With r²SCAN, we obtain for F$_6$HfZn in P4$_2$/m, tetragonal a static dielectric constant of 16.4.

With anisotropic Eliashberg theory in PBEsol, we obtain for BaInPd in P2$_1$3, cubic a critical temperature within the anisotropic Migdal–Eliashberg formalism of 0.4 K.

Calculations on CuGePS in Pnma, orthorhombic with a learned potential, which relaxed it where DFT didn't yield a volume after relaxation with a machine-learning potential only of 18.56 Å³/atom, a MLIP formation energy of the MLIP-relaxed structure of -0.229 eV per atom and an energy above hull (E$_{hull}$) from relaxation with only a machine learning interatomic potential of 63 meV atom⁻¹.

Calculations on P-gold(I) bromide with r²SCAN yield an electron effective mass of 0.73 m_0.